Computed values

Compound & Space group & Case & Theory & Remark & Result \\
\hline
zirconium titanate (ZrTiO$_4$) & P2$_1$2$_1$2 & (010) biaxial strain, ε = -0.5% & DFT-PBE & - & longest distance from Zr to its first shell of neighbours 2.224 Å; strain normal to the (010) plane 0.449 % \\
GaAlO$_3$ & R$\bar{3}$c & - & DFT-PBE & - & formation energy -2.3 eV/atom \\
ScPb$_2$NbO$_6$ & Pmm2 & under uniaxial strain of -0.8% in the [010] direction & TPSS & - & energy relative to the unstrained cell 0.590 meV/atom; uniaxial stress, positive in tension -1.466 GPa \\
SnGeO4 & Pnc2 & - & DFT-PBE & without LO-TO splitting & highest zone-center phonon frequency 717 cm-1 \\